[HSE06+D3(BJ)] alpha-As2Te3 [C2/m]: calculated smallest direct gap = 0.800 eV [experimental value: band gap = 1.0 eV (298 K)]